| compound | symmetry | case | theory | remark | initial-state ΔBE(In 3d) w.r.t. perfect crystal (one atom at r = 3.3 Å from defect center, 3rd highest value of 3 site types at this r) [eV] | initial-state In 3d BE shift vs. pristine bulk (2-atom average, 3.3 Å from defect center, 2nd highest value of 3 site types there) [eV] | initial-state In 3d core-level binding-energy shift relative to the perfect crystal (single atom 3.3 Å from the defect center, highest value among 3 inequivalent sites at that distance) [eV] | initial-state In 3d core-level binding energy shift relative to the pristine crystal for an atom 3.4 Å from the defect center [eV] | initial-state In 3d core-level binding energy shift relative to the pristine crystal for an atom 4.0 Å from the defect center [eV] |
|---|---|---|---|---|---|---|---|---|---|
| bixbyite In2O3 | Ia-3, #206 | H interstitial defect paired with a Zn-on-In substitution (H_i–Zn_In), 0 charge state, on the indium site with 6 oxygen neighbors between 2.13 and 2.23 Å | r2SCAN | such values missed their lab check, which had only other elements | 0.02 | 0.10 | 0.23 | 0.00 | -0.14 |